Calculated properties

aqueous [NbO(C2H4NO2)(C2H5NO2)(OH)2], distorted octahedral, singlet, ligand bound by 1 amine N and 2 carboxyl O, protonated at amine N; ligand, in any protonation state: glycinate; B3LYP-D4/C-PCM with no outer waters; oxygen–hydrogen bond length for the most positive hydrogen: 0.970 Å; vibrational zero-point energy: 479.3 kJ/mol; coordination number of the Nb center: 6
monoanion [Cr(C2O4)2(H2O)2]⁻ in water solution, octahedral, quartet, ligand bound by 4 carboxyl O; ligand, in any protonation state: oxalate; B3LYP-D4/C-PCM with no outer waters (remark: a structure keeps a stray imaginary mode); oxygen–hydrogen bond length for the most positive hydrogen: 0.973 Å; vibrational zero-point energy: 273.1 kJ/mol; coordination number of the Cr center: 6
monoanion [VF(OH)3(H2O)]⁻ in water solution, trigonal bipyramidal, triplet; B3LYP-D4/C-PCM with no outer waters; oxygen–hydrogen bond length for the most positive hydrogen: 0.971 Å; vibrational zero-point energy: 169.6 kJ/mol; coordination number of the V center: 5
aqueous [Sn(H3SiO4)(OH)4(H2O)]⁻, octahedral, singlet, ligand bound by 1 O, protonated at O ×3; ligand, in any protonation state: silicate; B3LYP-D4/C-PCM with no outer waters; oxygen–hydrogen bond length for the most positive hydrogen: 0.972 Å; vibrational zero-point energy: 326.8 kJ/mol; coordination number of the Sn center: 6